Simulation summary

DFT-r2SCAN gives Lu4SnGe3O14 [R-3m, no. 166] a volume of 11.2 Å³ per atom.